Computed values

Ir2MoO7 [P-1]; r2SCAN+rVV10; net moment 0.08 μB/atom
CaPd5C3 [P3]; r²SCAN (remark: the magnetic order is undecided); net moment 0.03 μB/atom
double perovskite Ba$_2$InNbO$_6$; r²SCAN; net moment 0.00 μB/atom
Zn3Ge3N4 [I212121]; r²SCAN; net moment 0.00 μB/atom
ZnCrTiSe$_3$S [P4/nmm]; r2SCAN+rVV10; net moment 0.00 μB/atom
Ba3Mn4Zn3As4Te4 [I-4m2]; r2SCAN+rVV10; net moment 0.00 μB/atom
ZrO2 [I4/mmm]; r²SCAN; net moment 0.00 μB/atom
La$_2$MgNiO$_5$ [C2/c]; r2SCAN+U; net moment 0.00 μB/atom